single Sn atom on suspended single-layer 1T-TiS2 with one V_S in the top face, adsorption site on approach from below
functional: r2SCAN+rVV10
remark: this method missed its lab check
height above the sheet's mid-plane: -3.12 Å

single Ni atom on suspended single-layer 1T-SnS2 with one V_S in the top face, at the energy maximum along the penetration reaction coordinate
functional: r2SCAN+rVV10
height above the sheet's mid-plane: 0.51 Å
Bader charge of Ni: -0.05 e
Hirshfeld moment of Ni: 0.00 μB
net spin moment: 0 μB
shortest Ni-S distance: 2.36 Å
shortest Ni-Sn distance: 2.40 Å